Simulation summary

orthorhombic La2ZrS5 in Pnma, #62, positive charge carriers (holes)
functional: r2SCAN with spin–orbit coupling
S (300 K, doping 1e+18 cm⁻³): 428 μV/K
S (300 K, doping 1e+19 cm⁻³): 237 μV/K
S (300 K, doping 1e+20 cm⁻³): 92 μV/K
S (300 K, doping 1e+21 cm⁻³): 45 μV/K